First-principles data

Within r2SCAN, famatinite-type Ga0.75Al0.25As (+1.5% biaxial strain parallel to (100), zero out-of-plane strain) is found to have an average nearest-neighbor distance of 2.478 Å, a shortest As nearest-neighbour distance of 2.477 Å and a first-shell As bond distance (max.) of 2.481 Å.